Calculations on wurtzite GaN doped with 8.33% B on the cation sites (zero stress, one Ga44B4N48 SQS supercell, best unconstrained minimum-energy path found for switching 48 f.u.) with DFT (PBEsol) (remark: not checked against measurements) yield an activation barrier for ferroelectric switching of 109.7 meV per formula unit.

Calculations on wurtzite GaN doped with 25% Yb on the cation sites (zero stress, one Ga36Yb12N48 SQS supercell, best unconstrained minimum-energy path found for switching 48 f.u.) with DFT-LDA (remark: not checked against measurements) yield an activation barrier for ferroelectric switching of 85.0 meV per formula unit.

Calculations on wurtzite AlN doped with 41.7% Gd on the cation sites (cell relaxed to zero stress, single Al28Gd20N48 SQS, all units switched together via the layered hexagonal phase) with HSE06 on r2SCAN+rVV10 geometries (remark: not checked against measurements) yield an activation barrier for ferroelectric switching of 191.9 meV per formula unit.

Calculations on polar orthorhombic (Pca21) Hf0.5Zr0.5O2 with Mn on 3.12% of the cation sites and compensating vacancies on 1.56% of the O sites (stress-free, one quasi-random Zr16Hf15MnO63 cell, uniform polarization reversal through the tetragonal structure) with HSE06 on r2SCAN+rVV10 geometries (remark: not checked against measurements) yield an activation barrier for ferroelectric switching of 47.0 meV per formula unit.